Computed values

With PBEsol + Boltzmann transport with a constant mean free path, we obtain for Ca4In2N (space group I41/amd) (r2SCAN structure) (remark: the same calculation in r2SCAN missed its lab check; so anisotropic that a polycrystal's value can lie far from the mean) an ordinary RH (B ∥ a, B → 0, 295 K) of 18.5 ×10⁻¹⁰ m³/C, a low-field ordinary Hall coefficient RH at 295 K for B ∥ c of 5.29 ×10⁻¹⁰ m³/C and an ordinary Hall effect (OHE) coefficient averaged over orientations at 295 K (weak field, negative for electrons) of 14.1 ×10⁻¹⁰ m³/C. With r2SCAN with spin–orbit coupling + Boltzmann transport with a constant relaxation time, we obtain for monoclinic YCBr (space group No. 12) (r2SCAN cell and atomic positions, with c > a > b) (remark: the same calculation in r2SCAN missed its lab check on Hall coefficients for a constant mean free path; without dispersion, so weakly bound layers or chains may lie too far apart; so anisotropic that a polycrystal's value can lie far from the mean; numerically unsure, as it hardly conducts in one direction) an ordinary Hall effect (OHE) coefficient averaged over orientations at 295 K (weak field, negative for electrons) of -1.87 ×10⁻¹⁰ m³/C. With HSE06 + Boltzmann transport with a constant mean free path, we obtain for orthorhombic Zr₂Al₃ (space group No. 43) (r2SCAN-relaxed structure, c < a < b) (remark: the same calculation in r2SCAN missed its lab check; so anisotropic that a polycrystal's value can lie far from the mean) an ordinary RH (B ∥ a, B → 0, 295 K) of 4.59 ×10⁻¹⁰ m³/C, an ordinary low-field Hall coefficient RH for B ∥ b at 295 K (negative for electrons) of 2.56 ×10⁻¹⁰ m³/C, a low-field ordinary Hall coefficient RH at 295 K for B ∥ c of 6.50 ×10⁻¹⁰ m³/C and an ordinary Hall effect (OHE) coefficient averaged over orientations at 295 K (weak field, negative for electrons) of 4.55 ×10⁻¹⁰ m³/C. Calculations on orthorhombic HfAs₂ (hafnium diarsenide) (space group No. 62) (r2SCAN cell and atomic positions, with c > a > b) with LAK + Boltzmann transport with a constant relaxation time (remark: the same calculation in r2SCAN missed its lab check on Hall coefficients for a constant mean free path; a component's sign depends on the scattering that is assumed; so anisotropic that a polycrystal's value can lie far from the mean) yield an ordinary RH (B ∥ a, B → 0, 295 K) of 77.9 ×10⁻¹⁰ m³/C, an ordinary low-field Hall coefficient RH for B ∥ b at 295 K (negative for electrons) of -3.26 ×10⁻¹⁰ m³/C, a low-field ordinary Hall coefficient RH at 295 K for B ∥ c of 37.3 ×10⁻¹⁰ m³/C and an ordinary Hall effect (OHE) coefficient averaged over orientations at 295 K (weak field, negative for electrons) of 37.3 ×10⁻¹⁰ m³/C. Calculations on β-PdBi₂ (r2SCAN-relaxed structure) with r2SCAN + Boltzmann transport with a constant mean free path (remark: this method missed its lab check; without dispersion, so weakly bound layers or chains may lie too far apart; the lattice has imaginary phonons at 295 K in one or more functionals) yield an ordinary RH (B ∥ a, B → 0, 295 K) of -2.23 ×10⁻¹⁰ m³/C, a low-field ordinary Hall coefficient RH at 295 K for B ∥ c of -2.95 ×10⁻¹⁰ m³/C and an ordinary Hall effect (OHE) coefficient averaged over orientations at 295 K (weak field, negative for electrons) of -2.47 ×10⁻¹⁰ m³/C. Calculations on orthorhombic Rb₅Cd₂Tl₁₁ (space group No. 38) (relaxed using the r2SCAN functional, a the shortest axis and b the longest) with r2SCAN with spin–orbit coupling + Boltzmann transport with a constant mean free path (remark: the same calculation in r2SCAN missed its lab check; may not be converged; so anisotropic that a polycrystal's value can lie far from the mean) yield an ordinary RH (B ∥ a, B → 0, 295 K) of 153 ×10⁻¹⁰ m³/C, an ordinary low-field Hall coefficient RH for B ∥ b at 295 K (negative for electrons) of 52.5 ×10⁻¹⁰ m³/C, a low-field ordinary Hall coefficient RH at 295 K for B ∥ c of 67.2 ×10⁻¹⁰ m³/C and an ordinary Hall effect (OHE) coefficient averaged over orientations at 295 K (weak field, negative for electrons) of 91.0 ×10⁻¹⁰ m³/C. With PBEsol + Boltzmann transport with a constant mean free path, we obtain for AlB2-type scandium diboride (r2SCAN-relaxed structure) (remark: the same calculation in r2SCAN missed its lab check; a component's sign depends on the scattering that is assumed) an ordinary RH (B ∥ a, B → 0, 295 K) of 0.093 ×10⁻¹⁰ m³/C, a low-field ordinary Hall coefficient RH at 295 K for B ∥ c of 0.096 ×10⁻¹⁰ m³/C and an ordinary Hall effect (OHE) coefficient averaged over orientations at 295 K (weak field, negative for electrons) of 0.094 ×10⁻¹⁰ m³/C. Calculations on yuanjiangite (AuSn) (r2SCAN-relaxed structure) with HSE06 + Boltzmann transport with a constant relaxation time (remark: the same calculation in r2SCAN missed its lab check on Hall coefficients for a constant mean free path) yield an ordinary RH (B ∥ a, B → 0, 295 K) of -1.30 ×10⁻¹⁰ m³/C, a low-field ordinary Hall coefficient RH at 295 K for B ∥ c of -1.79 ×10⁻¹⁰ m³/C and an ordinary Hall effect (OHE) coefficient averaged over orientations at 295 K (weak field, negative for electrons) of -1.47 ×10⁻¹⁰ m³/C. Calculations on orthorhombic LuAlB₄ (space group No. 65) (r2SCAN-relaxed structure, c < a < b) with HSE06 + Boltzmann transport with a constant mean free path (remark: the same calculation in r2SCAN missed its lab check; so anisotropic that a polycrystal's value can lie far from the mean) yield an ordinary RH (B ∥ a, B → 0, 295 K) of -5.50 ×10⁻¹⁰ m³/C, an ordinary low-field Hall coefficient RH for B ∥ b at 295 K (negative for electrons) of 3.44 ×10⁻¹⁰ m³/C, a low-field ordinary Hall coefficient RH at 295 K for B ∥ c of -3.49 ×10⁻¹⁰ m³/C and an ordinary Hall effect (OHE) coefficient averaged over orientations at 295 K (weak field, negative for electrons) of -1.85 ×10⁻¹⁰ m³/C. Calculations on tetragonal CaNi₂Ge₂ (space group No. 139) (r2SCAN-relaxed structure) with r2SCAN with spin–orbit coupling + Boltzmann transport with a constant relaxation time (remark: the same calculation in r2SCAN missed its lab check on Hall coefficients for a constant mean free path) yield an ordinary RH (B ∥ a, B → 0, 295 K) of 1.38 ×10⁻¹⁰ m³/C, a low-field ordinary Hall coefficient RH at 295 K for B ∥ c of 0.470 ×10⁻¹⁰ m³/C and an ordinary Hall effect (OHE) coefficient averaged over orientations at 295 K (weak field, negative for electrons) of 1.08 ×10⁻¹⁰ m³/C. Calculations on orthorhombic SrIrIn₄ (space group No. 51) (r²SCAN geometry, b < c < a setting) with r2SCAN with spin–orbit coupling + Boltzmann transport with a constant mean free path (remark: the same calculation in r2SCAN missed its lab check) yield an ordinary RH (B ∥ a, B → 0, 295 K) of 8.65 ×10⁻¹⁰ m³/C, an ordinary low-field Hall coefficient RH for B ∥ b at 295 K (negative for electrons) of 2.54 ×10⁻¹⁰ m³/C, a low-field ordinary Hall coefficient RH at 295 K for B ∥ c of 7.58 ×10⁻¹⁰ m³/C and an ordinary Hall effect (OHE) coefficient averaged over orientations at 295 K (weak field, negative for electrons) of 6.26 ×10⁻¹⁰ m³/C. Calculations on cubic SrTl (space group No. 221) (r2SCAN-relaxed structure) with PBEsol + Boltzmann transport with a constant relaxation time (remark: the same calculation in r2SCAN missed its lab check on Hall coefficients for a constant mean free path) yield an ordinary low-field Hall coefficient RH at 295 K (negative for electrons) of 0.274 ×10⁻¹⁰ m³/C. With PBEsol + Boltzmann transport with a constant mean free path, we obtain for Pu2C3-type diyttrium tricarbide (r2SCAN-relaxed structure) (remark: the same calculation in r2SCAN missed its lab check) an ordinary low-field Hall coefficient RH at 295 K (negative for electrons) of 11.8 ×10⁻¹⁰ m³/C. With LAK + Boltzmann transport with a constant relaxation time, we obtain for γ-zirconium monohydride (r2SCAN-relaxed structure) (remark: the same calculation in r2SCAN missed its lab check on Hall coefficients for a constant mean free path; the mean Hall coefficient's sign depends on the scattering that is assumed; so anisotropic that a polycrystal's value can lie far from the mean) an ordinary RH (B ∥ a, B → 0, 295 K) of -0.658 ×10⁻¹⁰ m³/C, a low-field ordinary Hall coefficient RH at 295 K for B ∥ c of 0.797 ×10⁻¹⁰ m³/C and an ordinary Hall effect (OHE) coefficient averaged over orientations at 295 K (weak field, negative for electrons) of -0.173 ×10⁻¹⁰ m³/C. Calculations on monoclinic ZrTe₃ (zirconium tritelluride) (space group No. 11) (r2SCAN cell and atomic positions, with c > a > b) with HSE06 + Boltzmann transport with a constant mean free path (remark: the same calculation in r2SCAN missed its lab check; without dispersion, so weakly bound layers or chains may lie too far apart; a component's sign depends on the scattering that is assumed; so anisotropic that a polycrystal's value can lie far from the mean; numerically unsure, as it hardly conducts in one direction) yield an ordinary Hall effect (OHE) coefficient averaged over orientations at 295 K (weak field, negative for electrons) of -42.6 ×10⁻¹⁰ m³/C. With r2SCAN + Boltzmann transport with a constant mean free path, we obtain for V5Si3 (space group I4/mcm) (r2SCAN structure) (remark: this method missed its lab check; the mean Hall coefficient's sign depends on the scattering that is assumed; the bands' parts of the mean Hall coefficient nearly cancel, so unequal scattering could change even its sign) an ordinary RH (B ∥ a, B → 0, 295 K) of 1.07 ×10⁻¹⁰ m³/C, a low-field ordinary Hall coefficient RH at 295 K for B ∥ c of 3.91 ×10⁻¹⁰ m³/C and an ordinary Hall effect (OHE) coefficient averaged over orientations at 295 K (weak field, negative for electrons) of 2.01 ×10⁻¹⁰ m³/C.